[r²SCAN] trigonal CoNi (#164): real dielectric function ε1(633 nm) = -14, ε2 at 633 nm = 30
[r²SCAN] Nb3W5 (Im-3m): real dielectric function ε1(633 nm) = -5.0, ε2 at 633 nm = 22
[r²SCAN] tetragonal Pd8In2Se (#123): real dielectric function ε1(633 nm) = -11, ε2 at 633 nm = 23
[r²SCAN] Mn2WAl (Fm-3m): real dielectric function ε1(633 nm) = 8.2, ε2 at 633 nm = 19
[r²SCAN+rVV10] orthorhombic Sr2LaIr (#38): real dielectric function ε1(633 nm) = -1.8, ε2 at 633 nm = 15
[r²SCAN] Nb4MoSb4 (I4/m): real dielectric function ε1(633 nm) = 4.3, ε2 at 633 nm = 20
[r²SCAN] tetragonal LaYRh4Si4 (#123): real dielectric function ε1(633 nm) = -0.65, ε2 at 633 nm = 15
[r²SCAN] orthorhombic LaMgPtAl (#36): real dielectric function ε1(633 nm) = 0.88, ε2 at 633 nm = 22
[r²SCAN] hexagonal Zr10Zn3Bi3 (#189): real dielectric function ε1(633 nm) = 1.2, ε2 at 633 nm = 21
[r²SCAN] rhombohedral LaFeNi2 (#166): real dielectric function ε1(633 nm) = 2.3, ε2 at 633 nm = 22
[r²SCAN] tetragonal ScNi2Ag (#123): real dielectric function ε1(633 nm) = -1.9, ε2 at 633 nm = 33
[r²SCAN] Cu3Au5 (Cmmm): real dielectric function ε1(633 nm) = -9.1, ε2 at 633 nm = 7.3
[r²SCAN] LaMgRh2 (P4/mmm): real dielectric function ε1(633 nm) = 5.7, ε2 at 633 nm = 27
[r²SCAN+rVV10] Y8BTe4Se3 (R-3m): real dielectric function ε1(633 nm) = 0.31, ε2 at 633 nm = 6.9
[r²SCAN] rhombohedral Sc4Co2CuGa (#166): real dielectric function ε1(633 nm) = 3.0, ε2 at 633 nm = 17
[r²SCAN] tetragonal LaNi2SnGe (#129): real dielectric function ε1(633 nm) = -0.50, ε2 at 633 nm = 15